When Al2VTi3N2 [P3m1, #156] is calculated with DFT-PBEsol, the lowest optical phonon frequency at Γ (imaginary shown as negative) is 105.9 cm^-1. When ZnHg3CdSe5 [Imm2, #44] is calculated with DFT-PBEsol, the lowest optical phonon frequency at Γ (imaginary shown as negative) is 19.56 cm^-1. We ran DFT-PBEsol on Ca4Sb2N [I4/mmm] and found that its lowest optical phonon frequency at Γ (imaginary shown as negative) is 75.17 cm^-1. We ran DFT-PBEsol on VBaF6 [R-3, #148] and found that its lowest optical phonon frequency at Γ (imaginary shown as negative) is 27.58 cm^-1. When Mo4NbTa2Ti [R-3m, #166] is calculated with DFT-PBEsol, the lowest optical phonon frequency at Γ (imaginary shown as negative) is 111.5 cm^-1. When CoMo5Nb6 [Immm, #71] is calculated with PET-OMat-S (machine-learned potential), the lowest optical phonon frequency at Γ (imaginary shown as negative) is 125.1 cm^-1. We ran SevenNet-0 (machine-learned potential) on AlCuNiNb [F-43m, #216] and found that its lowest optical phonon frequency at Γ (imaginary shown as negative) is 74.55 cm^-1. We ran PET-OMAD-S (machine-learned potential) on Pt8W [I4/mmm, #139] and found that its lowest optical phonon frequency at Γ (imaginary shown as negative) is 91.45 cm^-1. When RuNiCu2 [R3m] is calculated with DFT-PBEsol, the lowest optical phonon frequency at Γ (imaginary shown as negative) is 90.87 cm^-1. When AlCuPtMn [F-43m, #216] is calculated with DFT-r2SCAN, the lowest optical phonon frequency at Γ (imaginary shown as negative) is 114.1 cm^-1. We ran SevenNet-l3i5 (machine-learned potential) on InGaAlP3 [Cmc21] and found that its lowest optical phonon frequency at Γ (imaginary shown as negative) is 60.27 cm^-1. We ran PET-OMAD-S+D3(BJ) (machine-learned potential) on RhTeBr [C2/m, #12] (remark: doubtful: it relaxed to a cell whose proportions differ from the given one's by over 8%) and found that its lowest optical phonon frequency at Γ (imaginary shown as negative) is 83.86 cm^-1. We ran DFT-PBEsol on AlCoHf [P-62m, #189] and found that its lowest optical phonon frequency at Γ (imaginary shown as negative) is 104.9 cm^-1. We ran MACE-MPA-0 (machine-learned potential) on Au2La3As4 [C2/m, #12] and found that its lowest optical phonon frequency at Γ (imaginary shown as negative) is 27.89 cm^-1. When MoTa4 [I4/m, #87] is calculated with PET-OMAD-S (machine-learned potential), the lowest optical phonon frequency at Γ (imaginary shown as negative) is 103.2 cm^-1. We ran MACE-MPA-0 (machine-learned potential) on TiNi3 [I4/mmm] and found that its lowest optical phonon frequency at Γ (imaginary shown as negative) is 155.6 cm^-1. When Au2RhSc [I-4m2, #119] is calculated with DFT-PBEsol, the lowest optical phonon frequency at Γ (imaginary shown as negative) is 108.9 cm^-1. We ran DFT-PBEsol on HgLiCsF6 [P312, #149] and found that its lowest optical phonon frequency at Γ (imaginary shown as negative) is -116.4 cm^-1. When Cu6Co [R-3m, #166] is calculated with DFT-PBEsol, the lowest optical phonon frequency at Γ (imaginary shown as negative) is 53.16 cm^-1. We ran PET-OMat-S (machine-learned potential) on V2Se3 [P-1, #2] (remark: not the ground state) and found that its lowest optical phonon frequency at Γ (imaginary shown as negative) is 55.99 cm^-1. We ran PET-MAD-S 1.6 (machine-learned potential) on Cd4SnSe5 [I4/mmm] and found that its lowest optical phonon frequency at Γ (imaginary shown as negative) is 32.80 cm^-1. We ran PET-MAD-S 1.6 (machine-learned potential) on Zr3Se2 [I4/mmm, #139] and found that its lowest optical phonon frequency at Γ (imaginary shown as negative) is 71.37 cm^-1. We ran DFT-PBEsol on Sc5TiAs6 [C2/m] and found that its lowest optical phonon frequency at Γ (imaginary shown as negative) is 111.1 cm^-1. When Co2Pt2Ni7 [C2/m] is calculated with EAM (force field), the lowest optical phonon frequency at Γ (imaginary shown as negative) is 76.37 cm^-1.